First-principles data

orthorhombic As1 La1 Te1 in Pnma; DFT-HSE06; calculated E_g: 0.45 eV
orthorhombic Ni3B (trinickel boride) in Pnma, interstitial beryllium atom; DFT (LDA) (remark: with one B atom pushed out of its site); single-atom beryllium binding energy in the host: -0.64 eV; relaxation volume of one Be interstitial: 8.3 Å³
La3AsS3 in P213, (100) surface; DFT-r2SCAN (remark: on (100), O next to La, H to As); adsorption energy ΔE_ads of H2O dissociated into neighboring fragments, calculated with r2SCAN: -2.24 eV
rhombohedral Mn1 Si2 Te4 in R-3m; r2SCAN+rVV10; ρ: 5.76 g cm⁻³; E_compound − E_competing phases: 121 meV atom⁻¹; cohesion energy: 3.41 eV/atom; electronic density of states at the Fermi level N(E_F): 0.28 per eV per atom
(013)-oriented orthorhombic Mo1 Ti1 V2 surface in Immm; r2SCAN+rVV10; work function Φ: 3.90 eV
TlLa3O6 in Ia-3; DFT-HSE06; atomic volume: 17.4 Å³/atom
Zn5In2Te8 in I-4m2; DFT-HSE06; calculated E_g^dir: 1.48 eV; calculated SOC-corrected band gap: 1.22 eV
(10-13)-oriented hexagonal Ru2 Sc1 surface in P63/mmc; r2SCAN+rVV10; γ_surf: 2.57 J m-2